First-principles data

hydrogen diffusion along the (101̄2)[12̄10] symmetric tilt grain boundary in hexagonal close-packed ruthenium / r2SCAN (remark: this method missed its lab check) / ΔE_seg (reference: most stable solute site in bulk Ru, negative = segregation favored): -0.09 eV